| Formula | Symmetry | Functional | Remark | Energy of mixing from VRu and ZrRu in the Pm-3m structure [meV/atom] |
|---|---|---|---|---|
| ZrVRu2 | #123 | RPA@PBEsol | doubtful: it includes the strain energy of another functional's geometry | 70.44 |